Simulation summary

tetragonal LaIrPtSn₂ [P4/nmm, #129] was studied in DFT-r2SCAN, where its minimum iridium–tin bond distance d_min equals 2.57 angstrom, its minimum platinum–tin bond distance d_min equals 2.68 angstrom and its minimum lanthanum–tin bond distance d_min equals 3.50 angstrom. Within DFT-r2SCAN, tetragonal CaGaSi [I4₁md, #109] is found to have a formation energy from the elements of -0.51 eV atom⁻¹. Within DFT-r2SCAN, orthorhombic Hf₂In₃ [Fdd2, #43] is found to have a CIE L* of 78, an a* coordinate in CIELAB color space of 2, a CIELAB yellow-blue coordinate b* of 2 and a CIE 1976 a,b chroma of 3. monoclinic Sr₂GaSnN [P2₁/m, #11] was studied in r²SCAN+rVV10, where its Pugh's ductility index (B/G) equals 1.48, its P-wave velocity VP equals 4.33 km/s, its vt equals 2.58 km/s, its Debye velocity equals 2.86 km/s, its θ_Debye equals 290 K and its κL,min equals 0.61 W m-1 K-1. Within DFT-r2SCAN, orthorhombic Mg₂Ir₂Si [Immm, #71] is found to have an interband ε2 at 3 eV of 8.3 and an interband ε2 at 5 eV of 8.6. Within DFT-r2SCAN, SrRuAsF [P4/nmm] is found to have an unsigned quadrupole coupling constant (QCC) of Ru of 46.0 MHz, a highest zero-field quadrupole resonance frequency of the Ru nuclei of 13.8 MHz, an arsenic electric field gradient (Vzz) of -6.04 ×10²¹ V/m², a ηQ(As) of 0.00, an unsigned quadrupole coupling constant (QCC) of As of 45.4 MHz and a highest zero-field quadrupole resonance frequency of the As nuclei of 22.7 MHz. Within DFT-r2SCAN, tetragonal SrVNiAs₂ [I4̄m2, #119] is found to have an incompressibility of 70 GPa. AgAlSiSe4 [I-4] was studied in r²SCAN+rVV10 shifted to the HSE06 gap, where its absorption threshold for vertical transitions at α = 1 μm⁻¹ equals 3.44 eV, its calculated absorption onset relative to the band gap equals 0.28 eV, its absorption threshold for vertical transitions at α = 10 μm⁻¹ equals 3.72 eV, its direct optical absorption coefficient α at λ = 589 nm equals 0.00 per μm and its ideal solar cell efficiency η (thickness L = 0.5 μm, direct absorption) equals 1.4 %.